First-principles data

r²SCAN gives Mn_Ga-Be_i in GaN (gallium nitride) (charge +2, Cs symmetry, local vibrational mode: the 7th highest of 7, in a phonon gap) a normalized kinetic energy distribution (KED) weight in the mode for a neighboring N atom 1.64 Å away from the defect's Be of 0.46, a fractional contribution of the defect's beryllium atom to the kinetic energy of the mode of 0.14, a fraction of the mode's kinetic energy on an N atom 1.68 Å from the defect's Be (larger fraction of 2 such atoms) of 0.11, a fraction of the mode's kinetic energy on an N atom 1.68 Å from the defect's Be (smaller fraction of 2 such atoms) of 0.08, a squared amplitude of the normalized mass-weighted eigenvector on a Ga atom 2.25 Å from the defect Be of 0.06 and a squared amplitude of the normalised mass-weighted eigenvector on a Ga atom 2.27 Å from the defect Be, larger of 2 such values of 0.03.